Simulation summary

α-Al2O3 [R-3c, No. 167], V_O-V_O associate, -1 charge state, S = 1/2, near-Ci symmetry by DFT-HSE06 => spin population summed over all Al atoms 0.76 electrons, spin population summed over all O atoms 0.24 electrons
m-HfO2, Al_Hf-F_O associate, defect charge +1, S = 1/2, O position (3 × Hf, d_avg = 2.08 Å), ~C1 point symmetry by PBEsol on HSE06 geometries (remark: a lower, rearranged state exists) => spin population summed over all Al atoms 0.00 electrons, spin population summed over all F atoms 0.00 electrons, spin population summed over all Hf atoms -0.02 electrons, spin population summed over all O atoms 1.02 electrons
β-Ga2O3 [C2/m, No. 12], Al_Ga-O_i associate, defect charge -1, S = 1/2, Ga position (6 × O, d_avg = 2.00 Å), ~C1 point symmetry by r2SCAN on HSE06 geometries (remark: this charge is never the stable one) => spin population summed over all Al atoms 0.00 electrons, spin population summed over all Ga atoms -0.03 electrons, spin population summed over all O atoms 1.03 electrons
wurtzite AlN [P63mc], Ge on N's site, charge 0, spin 1/2, about C1 symmetry by DFT-HSE06 => spin population summed over all Al atoms 0.26 electrons, spin population summed over all Ge atoms 0.46 electrons, spin population summed over all N atoms 0.28 electrons
alpha-quartz SiO2 [P3221, No. 154], Al_Si-F_i associate, spin-1/2 center with charge +1 and roughly C1 symmetry by DFT-HSE06 (remark: a lower, rearranged state exists; HSE06, which gave the structure, may spread the hole too far) => spin population summed over all Al atoms -0.01 electrons, spin population summed over all F atoms 0.00 electrons, spin population summed over all O atoms 1.03 electrons, spin population summed over all Si atoms -0.02 electrons
diamond cubic Si [Fd-3m], Al on Si's site next to a vacancy of Si, charge -1, spin 1, about D3d symmetry by DD-PBE0 on HSE06 geometries (remark: the ground state is unsure) => spin population summed over all Al atoms 0.04 electrons, spin population summed over all Si atoms 1.96 electrons
beta-Si3N4 [P63/m], Al on Si's site next to interstitial O, charge +1, spin 1, about C1 symmetry by DFT-HSE06 => spin population summed over all Al atoms -0.01 electrons, spin population summed over all N atoms 1.59 electrons, spin population summed over all O atoms 0.41 electrons, spin population summed over all Si atoms 0.01 electrons